* regular O atom near the interface of SiO2 on Si0.5Ge0.5(001) strained to Si, 0.3 Å into the Si0.5Ge0.5 from interface 1, total charge +1, reaction: H in a bond of the channel → H on the interface's O: r2SCAN meta-GGA (remark: one path at one site in one model; more than one step, with one saddle converged; only H's modes are counted; not checked against measurements) ΔE_ZPE‡ (forward, H) -0.110 eV, zero-point energy contribution to the forward reaction barrier for deuterium -0.078 eV, zero-point correction to the reverse barrier with hydrogen -0.197 eV, ZPE correction to the reverse activation energy (D) -0.139 eV, change in reaction energy due to zero-point energy, for hydrogen 0.087 eV, zero-point energy correction to the reaction energy, with deuterium 0.062 eV
* Si dangling bond back-bonded to two C and one O near the SiO2/3C-SiC(001) interface, 0.7 Å into the 3C-SiC from interface 1, total charge 0, reaction: Si• + H2 → Si-H + H: r2SCAN meta-GGA (remark: one path at one site in one model; the end is hardly a minimum; only H's modes are counted; the same calculation in HSE06 missed its lab check) ΔE_ZPE‡ (forward, H) -0.112 eV, zero-point energy contribution to the forward reaction barrier for deuterium -0.079 eV, zero-point correction to the reverse barrier with hydrogen -0.037 eV, ZPE correction to the reverse activation energy (D) -0.026 eV, change in reaction energy due to zero-point energy, for hydrogen -0.075 eV, zero-point energy correction to the reaction energy, with deuterium -0.053 eV